crystal  symmetry  theory  result
Ca2LuSbO6  C2/m  DFT-r2SCAN  average electron effective mass 0.44 mₑ
Ba5La3Se8  R-3m  r2SCAN+rVV10  Ba 5d projected DOS at the Fermi level (states/eV per Ba atom) 0.50; La 5d projected DOS at the Fermi level (states/eV per La atom) 0.89; La 4f projected DOS at the Fermi level (states/eV per La atom) 0.15; Se 4p projected DOS at the Fermi level (states/eV per Se atom) 0.045
LaYB12  P4/mmm  DFT-r2SCAN  worst-axis resistivity scaling figure of merit ρ0 × λ 16.6 ×10⁻¹⁶ Ω m²
SnAg₂K₂S₄  P2/c  r2SCAN+rVV10  NN Sn–S separation 2.41 Å; NN Ag–S separation 2.48 Å; NN K–S separation 3.21 Å
Al₁₂Ag₇Ca₂  P-6  DFT-r2SCAN  interband part of Im ε(ω) at a photon energy of 0.5 eV 116; interband part of Im ε(ω) at a photon energy of 0.75 eV 91; interband part of Im ε(ω) at a photon energy of 1 eV 55; interband part of Im ε(ω) at a photon energy of 1.25 eV 41; interband part of Im ε(ω) at a photon energy of 1.5 eV 31; interband part of Im ε(ω) at a photon energy of 2 eV 28
V₂F₇  P2₁  r2SCAN+U  net spin moment 0.00 μB per atom
RbH₂TeCl₈  P-1  r2SCAN+rVV10  H NQCC (absolute value) 0.154 MHz; frequency of the uppermost H NQR line 0.116 MHz; principal component of the electric field gradient at the tellurium site 1.97 ×10²¹ V/m²; asymmetry parameter η of the Te EFG tensor 0.59
Zr4CoNiBi2  Pm  DFT-r2SCAN  unsigned on-site spin magnetic moment (Co, w/ SOC) 1.24 μ_B
Ni₄Fe₃V  I4/mmm  DFT-r2SCAN  CIELAB lightness L* 85; CIELAB a* (+ red, − green) 0.00; CIELAB b* 4; C* (CIELAB color) 4
HfTeS  C2/m  r2SCAN+rVV10  Hf 5d projected DOS at the Fermi level (states/eV per Hf atom) 0.18; Te 5s projected DOS at the Fermi level (states/eV per Te atom) 0.004; Te 5p projected DOS at the Fermi level (states/eV per Te atom) 0.069; S 3p projected DOS at the Fermi level (states/eV per S atom) 0.012
Pd₆ZrSi₄  P-6m2  DFT-r2SCAN  average volume per atom 14.9 Å³/atom
LiLu2IrO6  P21/c  DFT-r2SCAN  NN Ir–O separation 1.93 Å; NN Li–O separation 2.04 Å; NN Lu–O separation 2.17 Å
Sr4RhI3  P2/c  r2SCAN+rVV10  average Bader charge of Sr 1.31 e; average Bader charge of Rh -2.52 e; average Bader charge of I -0.91 e
KEu2I5  P21/c  r2SCAN+rVV10  VB1–VB2 splitting in the spin channel of the VBM 0.00 eV; separation of the valence-band edges of the two spin channels 2.50 eV
PtSe2Cl2  C2/m  r2SCAN+rVV10  average electron effective mass 1.20 mₑ
PdNi₂Y₂  Immm  DFT-r2SCAN  real part ε1 of the complex permittivity for 633 nm light 0.28; imaginary part of the dielectric function at 633 nm 21
CdCl₂·H₂O  Cmcm  r2SCAN+rVV10  distance to the convex hull 43 meV atom⁻¹; atomisation energy per atom 3.12 eV/atom; density 3.46 g cm⁻³
Ga₂FeS₄  I-4  r2SCAN shifted to the HSE06 gap  direct absorption edge (α = 1 μm⁻¹) 3.06 eV; calculated blueshift of the absorption onset from the bandgap 0.11 eV; direct absorption edge (α = 10 μm⁻¹) 3.55 eV; direct contribution to the absorption coefficient at 589 nm 0.00 per μm; ideal solar cell efficiency for a 0.5 μm thick absorber with direct absorption only 3.3 %
SnSmLi  P6₃mc  DFT-r2SCAN  interband part of Im ε(ω) at a photon energy of 3 eV 9.0; interband part of Im ε(ω) at a photon energy of 5 eV 10
GaZn₃AgS₅  P1  DFT-r2SCAN  G 29.4 GPa; modulus of elasticity 77.8 GPa; Poisson's ratio 0.32; density 4.36 g cm⁻³; hydrostatic bulk modulus 73.8 GPa; universal anisotropy 0.23
LaZnFe2O6  Pm  r2SCAN+U  VB1–VB2 splitting in the spin channel of the VBM 0.01 eV
Ir₂Rh₃Ca₂B₄  Fmmm  DFT-r2SCAN  NN Rh–B separation 2.11 Å; NN Ir–B separation 2.17 Å; NN Ca–B separation 3.03 Å
NbOF3  P-421m  r2SCAN+rVV10  enthalpy of formation -3.23 eV/atom
Ag3PdF6  P21/c  DFT-r2SCAN  saturation magnetization 0.081 T